According to DFT (PBEsol), Ge4S5 in P-3m1 has a volume of 19.0 Å³ per atom.